Computed values

## NiPt, thin (110)-oriented layer, approx. thickness: 12 Å, orientation: {100} (parent cubic basis), substitution: Cu for outermost Pt
DFT (LDA) results
density of states within about 0.2 eV of the Fermi level: 1.657 states/eV per atom
spin polarisation near the Fermi level: -53.36 %
largest spin moment on one atom: 0.702 μB

## Zr4AgCu in C2/m, No. 12, (100) facet, d_slab = 5.7 Å
DFT-r2SCAN results
density of states within about 0.2 eV of the Fermi level: 1.925 states/eV per atom